1. TlBrF (space group Pm): r2SCAN+rVV10 shifted to the HSE06 gap refractive index (589 nm, nearly ⊥ bc plane) 2.11, index of refraction along b at a wavelength of 589 nm 2.18, n (λ = 589 nm, E at 3° to c) 2.29
2. Fr3H2I (space group P-3m1): r2SCAN+rVV10 shifted to the HSE06 gap n(E ⊥ c) at 589 nm 1.83, n (E ∥ c, λ = 589 nm) 1.86